First-principles data

Within Meep, on r2SCAN with the gap of HSE06, TiOsIrAl [F-43m] is found to have a wire grid's extinction ratio at 365 nm of 52.2 dB and a wire grid's transmittance at 365 nm of 52 %.
the (01-1) Rb4SnO4 surface [P-1] was studied in r2SCAN, where its surface energy equals 0.28 J/m2.
Within HSE06, orthorhombic CaNbO3 is found to have a theoretical least direct gap of 0.95 eV, a density of 4.91 g/cm³ and an energy above competing phases of 89 meV/atom.
Ni5Al6O14 [P-1] was studied in HSE06, where its free path beyond which half of the heat is carried at 300 K by the Boltzmann equation in HSE06 equals 111.8 nm and its share of the heat-carrying phonons' scattering that is by four-phonon collisions at 300 K by the Boltzmann equation in HSE06 equals 5.0 %.
Within r2SCAN+rVV10, Pt3Te8 [R-3] is found to have a formation energy of -0.27 eV/atom.
the (11-22) SnGeSiO6 surface [P312] was studied in r2SCAN, where its surface energy equals 1.66 J/m2.
In4S5 [R-3m] was studied in r2SCAN+rVV10, where its formation energy equals -0.67 eV/atom.
Within r2SCAN, the (20-21) surface of WB4 [P63/mmc] is found to have a work function of 5.25 eV.
Cs6Ti2O7 [P21/c] was studied in r2SCAN, where its shear modulus equals 14 GPa and its Young's modulus equals 37 GPa.
Experiment gives CdS (P63mc) a cohesive energy of 538 kJ/mol (heats of formation). Experiment gives CdS (phase not stated) a density of 4.82 g/cm³ (single crystal, hexagonal, class 6mm). CdS [R3m] was studied in r2SCAN, where its density equals 4.73 g/cm³, its energy above competing phases equals -416 meV/atom and its cohesive energy equals 2.81 eV/atom.
Within r2SCAN, MnCu2 [I4/mmm] is found to have a largest atomic moment of 3.81 μB, a magnetisation of 1.23 T, a size of the spin polarisation at Fermi level of 16 % and a lead of parallel spins over the best other order of 121 meV per magnetic atom.
LiIn3AlGeSb3 [Pmn21] was studied in Meep, on r2SCAN with the gap of HSE06, where its wire-grid extinction ratio at 365 nm equals 44.9 dB and its wire-grid transmittance at 365 nm equals 61 %.
Within r2SCAN+rVV10, Cu2BeSnTe4 [I-4] is found to have a formation energy of -0.23 eV/atom.
Rb3NaCuSiAs3 [P-6] was studied in HSE06, where its theoretical band gap equals 0.95 eV.
Within HSE06, Na2Cd3SnO6 [Fddd] is found to have a formation energy of -1.36 eV/atom.
Within r2SCAN, RaGeO3 [P63/mmc] is found to have a formation energy of -2.34 eV/atom.